DFT results

MnV2O5 (Cmcm) was studied in HSE06 hybrid DFT, where its calculated band gap equals 1.70 eV. CoAl15Sb12As4 (R3m) was studied in r²SCAN+rVV10, where its calculated band gap equals 0.00 eV.